First-principles data

Formula & Functional & Remark & Adatom migration barrier for hopping in the second most favourable direction [eV] \\
\hline
a single H adatom on bare monoclinic ZrO2(-111) & r2SCAN+rVV10 & this method missed its lab check on barriers; it may desorb before it hops; the saddle lies beneath the surface; may depend on the cell and k-mesh & 1.918 \\